Computed values

PBEsol run on GeSi7 [R3m], neutral H_i defect, 32-atom cell, Ge-rich (remark: doubtful: it includes the strain energy of another functional's geometry) finished: formation energy E_f = 1.44 eV
MACE-MPA-0 (machine-learned potential) run on Si2CGe [R3m], neutral C-on-Ge antisite, 28-atom cell, from the pure elements finished: formation energy E_f = 3.52 eV
rev-vdW-DF2 run on Ta2WReS8 [Pmm2], neutral V_Ta defect (site 2 of 2), 24-atom cell, from the pure elements finished: formation energy E_f = 7.22 eV
r²SCAN run on Ti2NbCN2 [Amm2], neutral V_Nb defect (next to 2 C and 4 N), 24-atom cell, from the pure elements finished: formation energy E_f = 3.26 eV
PET-OMat-S (machine-learned potential) run on GaAlO3 [R-3], neutral Al vacancy, 40-atom cell, from the pure elements finished: formation energy E_f = 11.55 eV
r2SCAN+D4 run on BiSb3Se3Te3 [Cm], neutral V_Se defect (site 2 of 3), 30-atom cell, from the pure elements (remark: doubtful: it includes the strain energy of another functional's geometry) finished: formation energy E_f = 1.63 eV
rVV10 run on GeBi2Te4 [R-3m], neutral Bi_Ge defect, 28-atom cell, from the pure elements finished: formation energy E_f = 0.28 eV
PBEsol run on Sc6InN7 [R-3m], neutral V_N defect (site 3 of 4), 42-atom cell, from the pure elements finished: formation energy E_f = 3.48 eV
PBEsol run on IrCu5Al6 [Pmmm], neutral V_Cu defect (next to 8 Al, 5 Cu and 1 Ir), 24-atom cell, from the pure elements finished: formation energy E_f = 0.21 eV
PBE run on W2MoCrN4 [P3m1], neutral V_Mo defect, 32-atom cell, from the pure elements (remark: doubtful) finished: formation energy E_f = 0.58 eV
PET-OMAD-S (machine-learned potential) run on W4GeSi7 [Amm2], neutral V_Si defect (site 3 of 5), 24-atom cell, from the pure elements finished: formation energy E_f = 2.12 eV
MACE-MPA-0+D3(BJ) (machine-learned potential) run on MgZnSn2O6 [R3], neutral V_Sn defect (site 1 of 2), 40-atom cell, from the pure elements finished: formation energy E_f = 9.86 eV
PET-MAD-S 1.6 (machine-learned potential) run on Zr2CS MAX phase, neutral V_S defect, 32-atom cell, from the pure elements finished: formation energy E_f = 4.37 eV
r²SCAN run on rock-salt PbSe [Fm-3m], neutral Li interstitial, 32-atom cell, Se-rich (remark: doubtful: it includes the strain energy of another functional's geometry) finished: formation energy E_f = -0.74 eV
PBEsol run on Ge3Si3N8 [R3], neutral N interstitial, 28-atom cell, from the pure elements finished: formation energy E_f = 3.47 eV
r²SCAN run on GaInN2 [P3m1], neutral In vacancy, 36-atom cell, from the pure elements finished: formation energy E_f = 6.07 eV
PET-OMat-S+D3(BJ) (machine-learned potential) run on WMoS3Se [P3m1], neutral Se_Mo defect, 24-atom cell, from the pure elements finished: formation energy E_f = 5.33 eV
r2SCAN+rVV10 run on LiF [Fm-3m], neutral Li vacancy, 32-atom cell, Li-rich (remark: doubtful: it includes the strain energy of another functional's geometry) finished: formation energy E_f = 7.43 eV
r²SCAN run on CoAl2O4 spinel, neutral Co_Al defect, 28-atom cell, from the pure elements (remark: doubtful: it includes the strain energy of another functional's geometry) finished: formation energy E_f = 5.74 eV
PBE+D3(BJ) run on WMo3S3Se5 [P3m1], neutral Se-on-Mo antisite (site 1 of 3), 36-atom cell, from the pure elements finished: formation energy E_f = 5.35 eV
SevenNet-0 (machine-learned potential) run on SnGeSi4 [P2_1], neutral V_Si defect (next to 2 Ge and 2 Sn), 24-atom cell, from the pure elements finished: formation energy E_f = 0.77 eV
PBE run on LaPt2Si [R-3m], neutral V_Si defect, 32-atom cell, from the pure elements (remark: doubtful: it includes the strain energy of another functional's geometry) finished: formation energy E_f = 2.08 eV
r²SCAN run on Pb5Se4Te [C2/m], neutral Se_Pb defect (site 1 of 3), 30-atom cell, from the pure elements (remark: doubtful: it includes the strain energy of another functional's geometry) finished: formation energy E_f = 2.36 eV
PBEsol run on SnSi3O8 [Cmmm], neutral O_i defect, 24-atom cell, from the pure elements finished: formation energy E_f = 2.62 eV
PBE run on Hf2S [P6_3/mmc], neutral V_S defect, 24-atom cell, S-rich finished: formation energy E_f = 4.10 eV
r²SCAN run on Cu3PSe4 [Pmn21], neutral Se vacancy (site 3 of 3), 32-atom cell, from the pure elements finished: formation energy E_f = 1.59 eV
PBE+D3(BJ) run on Bi2Sb2Se3Te3 [P-1], neutral Bi_Te defect (3-fold site), 30-atom cell, from the pure elements finished: formation energy E_f = 0.60 eV
PBEsol run on PbMgSeTe [R3m], neutral Te_Pb defect, 28-atom cell, from the pure elements finished: formation energy E_f = 1.89 eV
PBE run on vacancy-ordered double perovskite Cs2HfI6, neutral V_Hf defect, 36-atom cell, from the pure elements finished: formation energy E_f = 6.91 eV
LDA run on LaPdGa3 [I-4m2], neutral V_Pd defect, 25-atom cell, from the pure elements finished: formation energy E_f = 1.78 eV
PET-OMat-S (machine-learned potential) run on YSc3InN5 [Cm], neutral V_N defect (next to 4 Sc and 2 Y), 30-atom cell, from the pure elements finished: formation energy E_f = 3.79 eV
PBE+D3(BJ) run on CsCaCl3 [Cmmm], neutral Li_i defect, under -1.5% of biaxial strain in the (110) plane (on the ordered crystal's own axes), 30-atom cell, from the pure elements (remark: doubtful: it includes the strain energy of another functional's geometry) finished: formation energy E_f = 1.95 eV